Mg3Zn12GeF32 (space group #5) by r2SCAN+rVV10 → crystal density 4.71 g cm⁻³, signed distance to the hull of all other phases (positive above) 27 meV atom⁻¹, cohesive energy (E_coh) 3.99 eV per atom
(2-1-11)-oriented Pt8Sn surface (space group #162) by r²SCAN → workfunction 5.5 eV
(001)-oriented NH4AgZn2F6 surface (space group #31) by r²SCAN → γ_surf 0.5 J/m2
YPtIn2 (space group Cmcm) by r²SCAN → volume 22 Å³/atom